crystal  symmetry  system  method  remark  net magnetization [μ_B/atom]
Pt2Fe  -  (10-10)-oriented film, about 15 Å thick  HSE06 hybrid DFT  -  1.43
FeSeF  No. 156  -  TM  -  0.96
Ni6Co5Fe  No. 71  -  DFT (PBEsol)  -  1.25
CoBaF6  No. 166  (11-20)-oriented surface, 7.3 Å film  HSE06 hybrid DFT  -  0.62
AlCoIrHf  No. 216  (110)-oriented surface, 8.7 Å film  DFT-LDA  -  0.00
InNi2Pr  No. 51  -  DFT (PBEsol)  -  0.50
SbVO4  No. 14  (001)-oriented surface, 10.3 Å film  DFT (PBEsol)  not the ground state  0.17
ReSc6O12  No. 148  (10-11)-oriented surface, 11.7 Å film  vdW-DF-cx  -  0.05